Simulation summary

At the LAK on r2SCAN geometries level, an O vacancy holding one H (charge 0; as H on metal; the missing O was bonded to 2 Ga and 1 Zn; nearest metals Ga at 1.7 Å, Zn at 1.9 Å, Ga at 2.3 Å, Zn at 3.0 Å and In at 3.4 Å) in a-InGaZnO (In:Ga:Zn = 2:1:2) (remark: not checked against measurements; a learned potential made the glass; it may ionize in a larger cell; this form is never the stable one in HSE06) shows a square root of the second central moment of the full EPR spectrum due to In, Ga and H hyperfine interactions of 132.8 mT, an rms width of the whole ESR spectrum from In, Ga and H hyperfine coupling with the dominant nucleus omitted of 27.1 mT and an effective fraction of the ~160-atom cell over which the spin is delocalised (participation ratio) of 0.030.
According to r2SCAN, an O vacancy holding one H (charge 0; as H on metal; the missing O was bonded to 2 Ga and 2 Zn; nearest metals Zn at 1.8 Å, Ga at 2.1 Å, Zn at 2.6 Å, Ga at 2.8 Å and Zn at 3.1 Å) in amorphous gallium-zinc oxide (1:1 Ga:Zn) (remark: not checked against measurements; a learned potential made the glass; it may ionize in a larger cell; this form is never the stable one in HSE06) has a square root of the second central moment of the full EPR spectrum due to In, Ga and H hyperfine interactions of 97.0 mT, an rms width of the whole ESR spectrum from In, Ga and H hyperfine coupling with the dominant nucleus omitted of 7.3 mT and an effective fraction of the ~160-atom cell over which the spin is delocalised (participation ratio) of 0.045.